First-principles data

Within r2SCAN+rVV10, the ligand transfer F* + Si(CH3)3(OCH3) → OCH3* + SiF(CH3)3, which hands OCH3 to a top Li atom (originally bonded to 5 F) on LiF surface with (100) orientation (1.18 nm² cell) is found to have an atomic charge of the reacting Li atom at the transition state from Bader analysis of 0.91 e, an atomic charge of the reacting F atom at the transition state from Bader analysis of -0.92 e, an atomic charge of the reacting Si atom at the transition state from Bader analysis of 3.02 e and an atomic charge of the reacting O atom at the transition state from Bader analysis of -1.31 e.